DFT results

We ran harmonic transition-state theory on optB88-vdW//rev-vdW-DF2 on the conversion of surface-bound CO to surface C and surface O on molybdenum (110) already carrying 7.1 CO per square nanometre (1.12 nm² cell) (remark: the same calculation in rev-vdW-DF2 missed its lab check on clean surfaces' barriers; the barrier may be too high, as the path starts above the reactants' lowest state; any barrier to entering the layer is left out) and found that its log10 of the reactive sticking coefficient at 300 °C, neglecting site blocking by the layer is -0.5.
We ran harmonic transition-state theory on RPBE//rev-vdW-DF2 on the bond-breaking step O₃* → O₂* + O* on oxygen-precovered rhodium (111), 9.9 O nm⁻² (1.01 nm² cell) (remark: the saddle has no imaginary mode on a rigid slab; the layer rearranges into a higher form than its reference, and a lower one may exist; the search may have missed a lower arrangement of the layer) and found that its log10 of the reactive sticking coefficient at 300 °C, neglecting site blocking by the layer is -3.4.
We ran harmonic transition-state theory on RPBE//rev-vdW-DF2 on the reaction Ru(CH2CHCHCH2)(PhEt)* → Ru(PhEt)* + CH2CHCHCH2* on Ru(0001) precovered with 7.5 NH per nm² (1.59 nm² cell, PhEt: ethylbenzene) (remark: a lower path may have been missed; only an estimate, as no saddle converged; may be too fast, as any rise to the separated fragments isn't counted) and found that its log10 of the reactive sticking coefficient at 300 °C, neglecting site blocking by the layer is -32.1.